crystal & symmetry & system & method & remark & result \\
\hline
an O vacancy near the interface of amorphous La2O3 on amorphous SiO2 & - & 4.0 Å into the amorphous La2O3 from interface 2, at a site bonded to 4 La & TASK & one site in one model; the glass itself may hold the carrier; not converged with the cell's size; the same calculation in HSE06 missed its lab check & transition level above valence band of amorphous La2O3 (-1/-2) 4.30 eV \\
one Re atom on free-standing monolayer 1H-MoS2 with Nb in place of one Mo & - & - & RPBE on r²SCAN+rVV10 geometries & the same calculation in r2SCAN+rVV10 missed its lab check & energy relative to the free atom (at the transition state for passing through) 0.16 eV; energy relative to an adatom on the pristine sheet (at the transition state for passing through) 1.13 eV \\
amorphous In-Ga-Zn oxide (In:Ga:Zn = 5:1:6) & - & O atom (neighbours Zn at 1.90 Å (which has 3 O), Zn at 1.91 Å (3 O), Zn at 1.98 Å (5 O), In at 2.23 Å (5 O); 3.08 Å from the defect) at an O vacancy (charge +2; the missing O was bonded to 4 Zn; nearest metals Zn at 2.5 Å, Zn at 2.6 Å, Zn at 2.6 Å, Zn at 2.9 Å and Zn at 3.0 Å), 1 eV broadening, energy scale calibrated to ZnO's measured peak & r²SCAN with a full core hole & not checked against measurements; a learned potential made the glass & peak cross-section of the O K-edge absorption (1st of 4 peaks) 0.94 Mb; peak cross-section of the O K-edge absorption (2nd of 4 peaks) 0.89 Mb; peak cross-section of the O K-edge absorption (3rd of 4 peaks) 0.71 Mb; peak cross-section of the O K-edge absorption (4th of 4 peaks) 0.52 Mb \\
clean Si(001)-2×1, strained by −1.5% in its plane & - & reaction P (second layer) + Si (top layer) → P (top layer) + Si (second layer) (direct exchange between the top two layers; the two bonded atoms swap places directly, with no adatom or vacancy to help), 2.29 nm² cell & RPBE//r²SCAN+rVV10 & not checked against measurements; a higher saddle may lie on the way; its electronic state is in doubt & activation barrier (largest rise from a minimum to a saddle) 1.23 eV; reverse barrier (largest rise from a minimum to a saddle) 1.86 eV \\
zinc-blende aluminum phosphide & - & Ta replacing Al, N_defect = 1e20 cm^-3, charge state +2, free-carrier scattering omitted & PBEsol (partly with r²SCAN force constants) + T-matrix and Boltzmann transport & the same calculation in r2SCAN missed its lab check on dopants that give free carriers; the defect's scattering is probably a little low; from a small supercell, whose images affect the defect strongly & mean phonon-defect scattering rate from the force-constant change alone (1 THz) 0.27 ns⁻¹; mean phonon-defect scattering rate from the force-constant change alone (1.5 THz) 1.6 ns⁻¹; mean phonon-defect scattering rate from the force-constant change alone (2 THz) 6.1 ns⁻¹; mean phonon-defect scattering rate from the force-constant change alone (3 THz) 59 ns⁻¹; mean phonon-defect scattering rate from the force-constant change alone (4 THz) 85 ns⁻¹; mean phonon-defect scattering rate from the force-constant change alone (6 THz) 64 ns⁻¹ \\
first intermediate in the aqueous cleavage of the Si-Si bond of SiH(SiH3)(OH)-SiH3 (a cluster model of silicon) by water (helped by NH3) & - & 3 further explicit waters, etchant at 1 mol/L, associative path; at this point: adduct & ωB97M-V/SMD//B3LYP-D4 & - & Si-Si Wiberg bond order (bond to the leaving group) 0.94; intrinsic atomic orbital charge on the central Si 0.72 e; intrinsic atomic orbital charge on the leaving Si 0.33 e \\
amorphous GeS2 & - & reaction Ge-S + H2S → Ge-SH + H-S of one molecule with one Ge-S bond, at one 2.22 Å bond picked as typical, with the attacked Ge bonded to 4 S, and the leaving S to 2 Ge at an angle of 106° to the bond, at the transition state & r²SCAN+rVV10 & a learned potential made the glass & Bader charge of the attacked Ge 1.36 e; Bader charge of the leaving S -0.69 e; Bader charge of the molecule's S -0.26 e; Bader charge of the transferred H 0.24 e \\
interstitial O near the a-Al2O3/a-InGa3Zn2O8 interface & - & host a-InGa3Zn2O8, depth from interface 2: 6.9 Å, bonded neighbors: 2 O at q = +2, 1 Ga and 2 In at q = -2 & HSE06 & one site in one model; includes a wider rearrangement of the stack; the defect moves or rebonds away from this site; its depth differs with its charge; this method missed its lab check & transition level above valence band of amorphous InGa3Zn2O8 (0/-2) 1.66 eV; transition level below conduction band of amorphous InGa3Zn2O8 (0/-2) 1.20 eV; transition level above valence band of amorphous Al2O3 (0/-2) 1.24 eV; transition level below conduction band of amorphous Al2O3 (0/-2) 4.19 eV \\
α-Al2O3 & R-3c & Zn on Al's site next to a vacancy of Al, charge -2, spin 1, about C1 symmetry, nucleus: Al with 6 O at 1.80 to 2.06 Å, 1.87 Å from the atom with the most spin & r²SCAN on HSE06 geometries & - & quadrupole coupling eQVzz/h of ²⁷Al 1.52 MHz; net spin on the atom (in its Voronoi cell) -0.005 electrons \\
o-hafnia & Pca2_1, no. 29 & complex formed by Al replacing Hf and the H interstitial, charge 0, C1 symmetry, local vibrational mode: the 2nd highest of 2, a bend or wag of H across its bond to O & HSE06 at r²SCAN's lattice & - & harmonic wavenumber 1127 cm-1 \\
ditantalum nitride & P-31m, no. 162 & Cr diffusion via vacancies, substitutional on the Ta site, paired with a Ta vacancy, chemical potentials limited by the elemental phases or spontaneous vacancy formation, competing compounds neglected & r2SCAN & this method missed its lab check; diffusion in real samples may be far faster & activation energy of diffusion with equilibrium vacancies (Ta-rich) 5.52 eV; activation energy of diffusion with equilibrium vacancies (N-rich) 3.97 eV \\
aqueous cleavage of the Si-As bond of SiF3-AsH2 (a cluster model of arsenic-doped silicon) by F⁻ & - & microsolvated by 3 extra waters, 1 mol/L etchant, associative route & r²SCAN-D4/SMD//B3LYP-D4 & this method missed its lab check & Gibbs energy barrier at 25 °C (largest rise from the reactants or any minimum reached first) 41.1 kJ/mol; log10 of the Eyring rate per bond in s⁻¹ (25 °C, 1 mol/L of etchant) 5.6 \\